Simulation summary

Within optB88-vdW//rev-vdW-DF2, the reaction Ru(cymene)(chd)(g) → Ru(s) + cyclo[C(C(CH2)(CH3))CHCHC(CH3)CHCH](g) + C6H6(g) + 2 H2(g) (chd: 1,3-cyclohexadiene, cymene: p-cymene) (remark: this method missed its lab check, putting depositions too far uphill) is found to have an electronic reaction energy of 0.30 eV, a reaction free energy with each gas at 1 bar (200 °C) of -2.30 eV, a reaction free energy with each gas at 1 bar (300 °C) of -2.74 eV and a reaction free energy with each gas at 1 bar (400 °C) of -3.19 eV.
the gas-to-solid reaction forming one Mo(s) from MoCl5(g) and 5/4 N2H4(g), with 5/4 N2(g) and 5 HCl(g) as by-products was studied in rev-vdW-DF2 (remark: this method missed its lab check, putting depositions too far uphill), where its electronic reaction energy equals 0.40 eV, its reaction free energy with each gas at 1 bar (200 °C) equals -2.69 eV, its reaction free energy with each gas at 1 bar (300 °C) equals -3.21 eV and its reaction free energy with each gas at 1 bar (400 °C) equals -3.73 eV.